Simulation summary

We ran r2SCAN+rVV10 on potassium lutetium tetrafluoride (Cmcm) and found that its volume is 19 Å³ per atom.

When LiAl(CN2)2 (C2/c) is calculated with DFT-r2SCAN, the magnetic moment is 0.0 μB per atom.